First-principles data

According to r2SCAN, an O atom (of a hydroxyl; neighbours Ga at 1.81 Å (which has 4 O), Zn at 1.96 Å (4 O); H at 1.034 Å; 1.03 Å from the defect) at interstitial H (charge +1; as a hydroxyl; nearest metals Ga at 2.2 Å, Zn at 2.3 Å, Zn at 2.4 Å, In at 3.1 Å and Ga at 3.1 Å) in low-density amorphous InGaZnO4 (4.75 g/cm³) (remark: not checked against measurements; a learned potential made the glass; includes a lasting rearrangement of the glass; without the cell's charged background, about 0.2 eV higher per unit of positive charge; with the core hole its sign may differ) has an O 1s binding energy shift without final-state effects, relative to the O average in the defect-free film of 0.73 eV and an initial-state oxygen 1s core-electron binding energy minus that of the same atom without the defect of 1.02 eV.